Simulation summary

r²SCAN+rVV10 run on Ag2HfTe3 [C2/m], (40-1) surface, ending in Te over half a plane of Ag and Te finished: surface formation energy = 0.36 J m-2
DFT-r2SCAN run on monoclinic C4 Sc5 Ta1 [C2/m] finished: DOS(EF) (with SOC) = 0.31 per eV per atom, cohesive energy Ec including the spin-orbit interaction = 6.48 eV per atom
DFT-r2SCAN run on IrAs1.5P1.5 [Im-3], statistically disordered mixed crystal finished: average Ir–As nearest-neighbor distance = 2.44 Å, average Ir–P nearest-neighbor distance = 2.37 Å, average As–As nearest-neighbor distance = 2.47 Å, average As–P nearest-neighbor distance = 2.41 Å, average P–P nearest-neighbor distance = 2.36 Å
DFT-r2SCAN run on BeZnSi2P4 [I-4], (001) surface, ending in half a plane of P over BeSi, from the bulk band edges finished: ionisation energy = 6.07 eV
r²SCAN with HSE06 band edges run on beta-La2WO6 [P2_12_12_1], Zr substitutional on La, site 4a at 0.07 0.08 0.92 (remark: further charges may be stable) finished: spectral width of the emission at T = 300 K (e⁻ capture, initial q = +2) = 0.72 eV
DFT-r2SCAN run on Mg0.75V0.25S [Fm-3m], statistically disordered mixed crystal finished: cell volume per atom = 17.2 Å³ per atom
DFT-HSE06 run on antifluorite Be2C, N substitutional on C finished: (+1/0) defect level above the top of the valence band = 1.89 eV, donor ionization energy (+1/0) = 0.02 eV
r²SCAN+rVV10 run on tetragonal Be1 Sb2 Sn1(101) [I-42d], terminated by half a plane of Sb over Sn finished: outward relaxation of surface Sb atoms relative to the slab center = -0.26 Å